Simulation summary

Compound	System	Functional	Remark	E_t − E_v (+2/+1), InP [eV]
In dangling bond (backed by two P and one O) with Si in place of the In near the interface of Al2O3 on In-terminated InP(001)	0.3 Å from interface 2 on the InP side, bottom cation-terminated InP(001) surface in contact with Al2O3	r²SCAN	one site in one model; the defect moves or rebonds away from this site; the same calculation in HSE06 missed its lab check	0.79